Calculated properties

Formula	Symmetry	Method	Result
SnP2Se6	R3	rev-vdW-DF2	mass per unit volume 4.68 g/cm^3; decomposition energy ΔEd (compound minus competing phases) 6 meV atom⁻¹
BaMg2Ga2N4	P4/m	r²SCAN	mass per unit volume 5.27 g/cm^3; decomposition energy ΔEd (compound minus competing phases) -22 meV atom⁻¹; cohesive energy (E_coh) 4.16 eV per atom
HgZrO3	C2/m	r2SCAN+D4	mass per unit volume 7.00 g/cm^3; decomposition energy ΔEd (compound minus competing phases) 65 meV atom⁻¹
InIrSe	Pmn21	PBE	mass per unit volume 10.48 g/cm^3; decomposition energy ΔEd (compound minus competing phases) 132 meV atom⁻¹; cohesive energy (E_coh) 4.31 eV per atom